Compound	Space group	Functional	Remark	ΔE_mix vs. Cm In4SSeTe4 and Cm Bi4SSeTe4 [meV atom⁻¹]
In2Bi2SSeTe4	Cm	OFR2	doubtful: it includes the strain energy of another functional's geometry	12.42